Calculated properties

| compound | symmetry | case | theory | electron affinity χ [eV] | experiment |
|---|---|---|---|---|---|
| monoclinic Y2O3 | - | (001)-oriented surface, 22.5 Å thick film | HISS | 1.20 | Y2O3 (Ia-3): electron affinity 1.84 eV |
| SiGe | P4122, tetragonal | (001)-oriented surface, 9.7 Å film with H-terminated surfaces | r2SCAN | 3.57 | - |
| MgGeSb2 | P3m1, trigonal | (11-20)-oriented surface, 4.4 Å thick film | PBEsol | 4.28 | - |
| Cd4ZnS5 | Imm2, orthorhombic | (010)-oriented surface, 10.2 Å thick film | PBEsol+D3(BJ) | 4.37 | - |
| MnTe2S6 | C2/m | sheet, 2 layers | r²SCAN+rVV10 | 5.63 | - |
| LaCuS2 | P3m1 | (11-20) surface, 10.1 Å film | HSE06 | 2.21 | - |
| NbVO5 | P21/m | (010) surface, 5.5 Å film | N12 | 4.97 | - |
| Sr3SSe2 | P-3m1, trigonal | (11-20)-oriented surface, 10.8 Å thick film | LDA | 2.10 | - |
| RbScS2 | R-3m, rhombohedral | (11-20)-oriented surface, 11.4 Å thick film | HISS | 1.79 | - |
| In3Al2P3Sb2 | Cm, monoclinic | (010)-oriented surface, 6.3 Å thick film | r2SCAN | 4.66 | - |
| Ag2SnS2Te | Cmc21, orthorhombic | (100)-oriented surface, 18.4 Å thick film | r2SCAN | 4.35 | - |
| CsKC2 | Pnma, orthorhombic | (010)-oriented surface, 8.8 Å thick film | PBEsol | 0.85 | - |